Simulation summary

formula, symmetry, case, theory, shortest I-Si interatomic distance [Å], shortest I-Ti interatomic distance [Å], I offset from the closest perfect-lattice Ti position (a vacancy) [Å], iodine hopping distance [Å]
TiSi, Pnma, "I migration by the interstitial mechanism, at rest I takes a site of Si and pushes that atom out, at the highest saddle for diffusion in three dimensions, I next to 3 Si and 4 Ti, host Ti displaced off the lattice sites", r2SCAN meta-GGA, 2.35, 2.38, 1.31, 1.89